With MACE-MPA-0+D3(BJ) (machine-learned potential), we obtain for TiSiC₂ (P3m1, no. 156) (under biaxial strain of +1% in the (0001) plane) an energy relative to the unstrained cell of 2.855 meV/atom and a mean in-plane stress, positive in tension of 3.838 GPa.
Calculations on KLiH₂O₂ (Pm, no. 6) (under biaxial strain of -1% in the (100) plane) with PBE yield an energy relative to the unstrained cell of 0.519 meV/atom and a mean in-plane stress, positive in tension of -0.393 GPa.
Calculations on a 2D slab of SnSSe (+2.4% in-plane biaxial strain) with r²SCAN yield an energy relative to the unstrained cell of 12.23 meV/atom and a mean in-plane stress, positive in tension of 1.962 N/m.
Calculations on LiCd5O3F5 (R3m) (-0.5% biaxial strain in the (0001) plane) with SevenNet-l3i5+D3(BJ) (machine-learned potential) yield an energy relative to the unstrained cell of 0.252 meV/atom and a mean in-plane stress, positive in tension of -0.532 GPa.
Calculations on ThCN (C2/m) (+2% biaxial strain in the (100) plane) with r²SCAN yield an energy relative to the unstrained cell of 5.152 meV/atom and a mean in-plane stress, positive in tension of 2.329 GPa.
With MACE-MPA-0 (machine-learned potential), we obtain for Hf2Zr3O10 (I4/mmm) (+3.6% biaxial strain in the (001) plane, other dimensions held) an energy relative to the unstrained cell of 52.39 meV/atom and a mean in-plane stress, positive in tension of 19.48 GPa.
With SevenNet-0+D3(BJ) (machine-learned potential), we obtain for Mo₄Se₅Te₃ (Pm, no. 6) (under biaxial strain of -1% in the (001) plane) an energy relative to the unstrained cell of 2.352 meV/atom and a mean in-plane stress, positive in tension of -1.730 GPa.
With MACE-MPA-0 (machine-learned potential), we obtain for TiWNi₄ intermetallic (C2/m, no. 12) (under biaxial strain of +1% in the (010) plane) an energy relative to the unstrained cell of 2.086 meV/atom and a mean in-plane stress, positive in tension of 2.694 GPa.
Calculations on silica (SiO₂) (C2/c, no. 15) (uniaxial strain ε = +0.8% along [001]) with BKS (force field) (remark: doubtful: it relaxed to a cell whose proportions differ from the given one's by over 8%) yield an energy relative to the unstrained cell of 0.214 meV/atom and a uniaxial stress, positive in tension of 0.616 GPa.
With LDA, we obtain for In₃Ga₂P₃As₂ (Imm2, no. 44) ((010) in-plane biaxial strain of +1.5%, no out-of-plane cell relaxation) an energy relative to the unstrained cell of 5.551 meV/atom and a mean in-plane stress, positive in tension of 2.435 GPa.
With CHGNet 0.3.0 (machine-learned potential), we obtain for scheelite hafnium germanate ([100], [001] shear strain component = +4.5%) an energy relative to the unstrained cell of 3.597 meV/atom and a shear stress of 2.373 GPa.
Calculations on cobalt(II) oxide (CoO) (R3m, no. 160) (under biaxial strain of -3% in the (0001) plane) with PBEsol (remark: doubtful) yield an energy relative to the unstrained cell of 12.67 meV/atom.
Calculations on W₄Se₅Te₃ (Cm, no. 8) (uniaxial strain ε = -0.75% along [001]) with MACE-MPA-0+D3(BJ) (machine-learned potential) yield an energy relative to the unstrained cell of 0.554 meV/atom and a uniaxial stress, positive in tension of -1.064 GPa.
With PBE, we obtain for copper diphosphide (CuP₂) (P2₁/c, no. 14) ([010], [001] shear strain component = +0.75%) an energy relative to the unstrained cell of 0.225 meV/atom and a shear stress of 0.560 GPa.
Calculations on Sr₂NbTiO₆ (strontium niobium titanium oxide) (P4/mmm, no. 123) (under biaxial strain of +1% in the (001) plane) with PET-OMat-S (machine-learned potential) yield an energy relative to the unstrained cell of 2.680 meV/atom and a mean in-plane stress, positive in tension of 3.259 GPa.
Calculations on Zn10SSe8Te (Cm) (-1% biaxial strain in the (001) plane) with Stillinger-Weber (force field) yield an energy relative to the unstrained cell of 1.775 meV/atom and a mean in-plane stress, positive in tension of -1.228 GPa.
With MACE-MPA-0 (machine-learned potential), we obtain for Sr3CuFe2O6 (P4/mmm) (+2.25% uniaxial strain along [100], other dimensions held) an energy relative to the unstrained cell of 4.230 meV/atom and a uniaxial stress, positive in tension of 4.137 GPa.
Calculations on CaAgGaSb₂ (calcium silver gallium antimonide) (P3m1, no. 156) ((101̄0) in-plane biaxial strain of +1%, no out-of-plane cell relaxation) with SevenNet-0 (machine-learned potential) yield an energy relative to the unstrained cell of 1.310 meV/atom and a mean in-plane stress, positive in tension of 0.733 GPa.
Calculations on GeSi₄C₇ (P6̄, no. 174) ([112̄0], [11̄00] shear strain component = +1.5%) with PET-MAD-S 1.6+D3(BJ) (machine-learned potential) yield an energy relative to the unstrained cell of 1.791 meV/atom and a shear stress of 2.739 GPa.
With rev-vdW-DF2, we obtain for wurtzite aluminum nitride (P6₃mc, no. 186) (uniaxial strain ε = -2.25% along [112̄0]) an energy relative to the unstrained cell of 5.696 meV/atom and a uniaxial stress, positive in tension of -7.784 GPa.
With MACE-MPA-0 (machine-learned potential), we obtain for Sr₂RuNbO₆ (strontium ruthenium niobium oxide) (P4/mmm, no. 123) ((001) in-plane biaxial strain of -4.5%, no out-of-plane cell relaxation) an energy relative to the unstrained cell of 72.68 meV/atom and a mean in-plane stress, positive in tension of -22.12 GPa.
Calculations on L12 AuCu3 (Pm-3m) (+3% uniaxial strain along [001], other dimensions held) with CHGNet 0.3.0 (machine-learned potential) yield an energy relative to the unstrained cell of 5.649 meV/atom and a uniaxial stress, positive in tension of 4.369 GPa.
With PBEsol, we obtain for zinc orthostannate (Zn₂SnO₄) (Pbam, no. 55) (under biaxial strain of +1% in the (001) plane) an energy relative to the unstrained cell of 1.806 meV/atom and a mean in-plane stress, positive in tension of 2.414 GPa.
With LDA, we obtain for In₃GaAs₂Sb₂ (Cm, no. 8) (under biaxial strain of +2.4% in the (010) plane) an energy relative to the unstrained cell of 11.08 meV/atom and a mean in-plane stress, positive in tension of 2.485 GPa.